Calculated properties

When Ga4Sb3As in P-43m is calculated with r2SCAN+D3(BJ) (remark: doubtful: it includes the strain energy of another functional's geometry), the energy of mixing from GaAs and GaSb in the F-43m structure is 23.89 meV/atom. We ran r2SCAN+D3(BJ) on CuAu-ordered Ga2SbAs (remark: doubtful: it includes the strain energy of another functional's geometry) and found that its energy of mixing from GaAs and GaSb in the F-43m structure is 33.97 meV/atom.